Computed values

| Formula | Space group | System | Method | Remark | Result |
|---|---|---|---|---|---|
| platinum dialuminide (PtAl₂) | Fm3̄m | Cᵢ defect, ground-state site, C displaces host Pt from its site, 5-fold Al coordination, ejected Pt off the lattice, C supplied by CH₄, H₂ released | r²SCAN | not checked against measurements; the lowest interstitial has a host atom off its site, which may take a high barrier to reach; in the undisturbed crystal it would dissolve less, bind to vacancies more strongly and perhaps move faster | energy of solution ΔE_sol (ZPE not included) 3.59 eV; zero-point-corrected energy of solution ΔE_sol 3.00 eV |
| gas-phase oxygen transfer Ir(EtCp)(CO) + N2O → IrO(EtCp)(CO) + N2 | - | - | ωB97M-V//ωB97X-D3(BJ) | this method missed its lab check on activation energies; strong spin-orbit coupling is left out; a far lower saddle may exist | enthalpy of the singlet transition state for step 2 of 2 relative to the separated reactants at 298 K -25.1 kJ/mol |
| copper dialuminide (CuAl₂) | I4/mcm | Mn–Mn solute pair (both atoms on Cu lattice sites), θ structure, 96-site cell, d = 2.33 Å (ideal site spacing 2.40 Å), 4 host atoms neighbouring both, moments antiparallel | PBEsol on rescaled r²SCAN geometries | not checked against measurements; the functionals find different magnetic states | E_b (positive if bound) 0.371 eV |
| unsupported (011) nanosheet comprising 8 cationic layers of orthorhombic Pca21-HfO₂ | - | polar axis [001], H₂O-covered surfaces (3 H₂O/37 Å² each) | r²SCAN on r²SCAN+rVV10 geometries | the same calculation in r2SCAN+rVV10 missed its lab check; includes the effect of the field from its faces' net charge; the bare film is only metastable | [E(slab + n H₂O) − E(bare slab) − n E(H₂O)]/n -1.453 eV |